First-principles data

When initially bare MgO(100) after substitution of 2.8 O per nm², each by 2 Cl (1.41 nm² cell) is calculated with r2SCAN+rVV10 (remark: a rebuilt layer, which a real surface needn't reach), the ΔV_vac relative to the unmodified surface, referenced to the bulk-like potential in the slab interior is 2.34 eV.
When the F(i) defect in GaInO4Zn (space group P2/m) (Ga and Zn ordered in rows, charge +2, spin 3/2, about Cs symmetry, nucleus: In with 6 O at 2.14 to 2.25 Å, 6.61 Å from the atom with the most spin, mean of 2 alike) is calculated with r2SCAN on HSE06 geometries (remark: the sign means little, as η is near 1), the NQCC of ¹¹⁵In is 137 MHz.
We ran scalar-relativistic PBE0 on an isolated pair of neutral O and Mo atoms (lowest electronic state found, head-on collision, by centre-of-mass energy) (remark: not checked against measurements) and found that its distance of closest approach at 1 eV is 1.300 Å, its distance of closest approach at 3 eV is 1.260 Å, its distance of closest approach at 10 eV is 1.164 Å, its distance of closest approach at 30 eV is 1.020 Å, its distance of closest approach at 100 eV is 0.826 Å and its distance of closest approach at 300 eV is 0.643 Å.
When a surface Al atom (bonded to 3 O, and to O of the adsorbate; 0.4 Å above the adsorbate-free surface's top heavy atom) beside reacted CF3COOH (split into C2F3O2 (on Al) and H (on O)) on bare alpha-Al2O3 (0001) (coverage 0.73 per nm²) is calculated with r2SCAN+rVV10 (remark: other products may be lower), the smallest bond length d(Al–O) is 1.72 Å, the longest Al–O bond length is 1.75 Å and the distance from surface Al to the bonded O atom of the adsorbate is 1.84 Å.
When BOC(CH3)(CHC(CH3)(O))(ads) on Mo(110) is calculated with r2SCAN+rVV10//rev-vdW-DF2 (remark: the same calculation in rev-vdW-DF2 missed its lab check; some starts fell apart, so it may be short-lived), the formation energy with BH3(g), H2O(g), CH4(g) and H2(g) as reference species is 1.98 eV.
When the reaction O-H* + HfCl4 → O-HfCl3* + HCl on β-Si3N4(0001) with 6.0 OH/nm² and 6.0 NH/nm² (1.50 nm² cell, gas at 10 Pa) is calculated with transition-state theory on optB88-vdW//r2SCAN+rVV10 (remark: r2SCAN+rVV10 missed its lab check on sticking probabilities; a lower path may exist; includes a surface proton's move; the slab has a lower form), the Arrhenius activation energy of the reaction from the adsorbed state at 250 °C is 1.53 eV and the log k (base 10, k in s⁻¹) for the surface reaction from the adsorbed state at 250 °C is -2.4.
We ran DFT-LDA on ZrO2:(Y,Nb) in the polar Pca2₁ phase, on 6.25% and 6.25% of cation sites respectively ((001) film at -2% biaxial strain, one quasi-random Zr28Y2Nb2O64 cell, single domain, axis 1 the long one and 3 along the polarization as counted from fluorite) (remark: not checked against measurements) and found that its second-order elastic constant C44 is 86 GPa, its second-order elastic constant C55 is 99 GPa and its second-order elastic constant C66 is 144 GPa.
We ran scalar-relativistic r2SCAN on a pair of neutral Ni and Au atoms in vacuum (lowest electronic state found, head-on collision, by centre-of-mass energy) (remark: not checked against measurements) and found that its distance of closest approach at 1 eV is 1.813 Å, its distance of closest approach at 3 eV is 1.730 Å, its distance of closest approach at 10 eV is 1.569 Å, its distance of closest approach at 30 eV is 1.362 Å, its distance of closest approach at 100 eV is 1.107 Å and its distance of closest approach at 300 eV is 0.877 Å.
We ran scalar-relativistic CCSD(T) on a pair of neutral Pd and Hf atoms in vacuum (lowest electronic state found, relative to the separate atoms) (remark: not checked against measurements; lacks spin-orbit coupling, which matters here) and found that its V(r = 1.1 Å) is 135.8 eV, its V(r = 1.3 Å) is 50.67 eV, its V(r = 1.4 Å) is 30.23 eV, its V(r = 1.5 Å) is 17.23 eV, its V(r = 1.6 Å) is 9.134 eV and its V(r = 1.8 Å) is 0.978 eV.
When the Al(Ga)–H(i) pair in GaN (in its lowest form at each charge) is calculated with HSE06 hybrid DFT (remark: not checked against measurements), the Ω_rel for q = +1 with EF at the valence-band maximum is 5.0 Å^3, the Ω_rel for q = +1 with EF at the conduction-band minimum is 11.1 Å^3, the linear strain dependence of the formation energy under in-plane biaxial tension on (001), defect charge +1, Fermi level pinned at the valence band edge is -78 meV/%, the rate of change of the formation energy with uniaxial-stress tensile strain along [100], q = +1, Fermi energy at the valence band edge, lowest value over orientations is -27 meV/% and the max. dE_f/dε over orientations (uniaxial stress ∥ [100], tensile ε > 0, q = +1, EF = E_VBM) is -25 meV/%.
We ran PBE0-D3(BJ)/SMD//B3LYP-D4 on the aqueous cleavage of the Si-N bond of Si(NH2)2(OH)-NHSiH3 (a cluster model of silicon nitride) by two HF (3 further explicit waters, etchant at 1 mol/L, its parts already together, associative path) (remark: this method missed its lab check; probably overstates the barrier, as another protonated group would leave first; ωB97M-V's Si-N barriers are far below those from measured etch rates) and found that its activation free energy at 25 °C (largest rise from the reactants or any earlier minimum) is 49.5 kJ/mol and its log10 of the pseudo-first-order Eyring rate constant per bond in s⁻¹ at 25 °C and 1 mol/L preassociated etchant is 4.1.
We ran DD-r2SCAN on the Mn(i) defect in Si (in its lowest form at each charge) and found that its (+2/+1) CTL above the VBM is 0.29 eV, its pressure coefficient of ε(+2/+1) − EV is -22 meV/GPa and its ∂(E_CBM − ε(+2/+1))/∂P is 5 meV/GPa. Experimentally, Si (Fd-3m) has a defect level above the valence band of 0.27 eV (for Mn, double donor, interstitial, activation energy).